Calculated properties

Calculations on Cu8Ba4Te3Se5 in Pm, monoclinic with MACE-MPA-0 (machine-learned potential) yield a formation energy of -0.8 eV per atom.
Calculations on IrKCs2F6 in Fm-3m, cubic with optPBE-vdW (remark: doubtful: it includes the strain energy of another functional's geometry) yield a formation energy of -2.5 eV per atom.
Calculations on Al3Co2Nb in P4/mmm, tetragonal with SevenNet-l3i5 (machine-learned potential) yield a formation energy of -0.5 eV per atom.
With r2SCAN+SOC, we obtain for Nb2TiSi3Ge3 in C2, monoclinic a formation energy of -0.4 eV per atom.